We ran PET-OMAD-S (machine-learned potential) on a vanadium atom occupying a Nb lattice site (site 2 of 2) in hexagonal Ta2Nb3CN4 in P-6m2 (1 in every 12 substituted) and found that its ΔE_sub is 0.33 eV. We ran r2SCAN+D3(BJ) on a neutral vacant Ga site (site 2 of 2) in trigonal ordered In0.5Ga0.5Se in P3m1 (32 atoms per supercell) (remark: doubtful: the moment doesn't fit the electron count, so bands are partly filled on this k-mesh) and found that its total spin magnetic moment of the cell is 0.778 μ_B and its largest single-site spin moment (m_max) is 0.068 μ_B. We ran DFT (LDA) on a neutral Cu interstitial in MgZnO2 in P63mc (32-atom cell, from the pure elements) (remark: doubtful: it includes the strain energy of another functional's geometry) and found that its formation enthalpy is 3.53 eV. We ran DFT (r2SCAN) on the (100) surface of AgCd2GaSe4 in I-42m (12.0 Å film) and found that its E_vac − E_VBM is 6.11 eV. When GaB3N2P2 in Cm is calculated with r2SCAN+D3(BJ) (remark: doubtful: a label or description may not fit the structure that was computed), the a is 12.00 Å, the length of lattice vector b is 2.892 Å and the lattice parameter c is 10.12 Å. When the (11-20) surface of trigonal SrSnTeO6 in P312 (8.0-Å-thick slab) is calculated with rVV10 (remark: doubtful: it includes the strain energy of another functional's geometry), the surface energy is 1.37 J/m². When a neutral C vacancy (site 3 of 3) in GaSi3C3N in Pm (32-atom cell) is calculated with DFT (r2SCAN), the mean outward NN displacement Δr around the defect is -0.039 Å and the maximum change in position of a host atom is 0.222 Å. When a neutral Au antisite on the Sn site in cubic AuSnBi in F-43m (relative to the pure elements, supercell of 24 atoms) is calculated with hybrid DFT (HSE06) (remark: doubtful: it includes the strain energy of another functional's geometry), the formation enthalpy is 0.43 eV. We ran PET-MAD-S 1.6 (machine-learned potential) on triclinic Os4Sb4Te3S in P1 and found that its bulk modulus B is 125 GPa. When Ru substituting for Nb (site 1 of 2) in BiNbO4 in P-1 (1 in 4) is calculated with DFT (LDA), the total spin magnetic moment of the cell is 3 μ_B and the largest single-site spin moment (m_max) is 1.641 μ_B. We ran DFT (r2SCAN) on a neutral vacant Pd site in tetragonal ordered Mg0.5Zn0.5Pd in I4/mmm (relative to the pure elements, supercell of 32 atoms) and found that its formation enthalpy is 1.70 eV. When trigonal LaAu2AgAl2 in P-3m1 is calculated with DFT-PBEsol, the bulk modulus B is 100 GPa.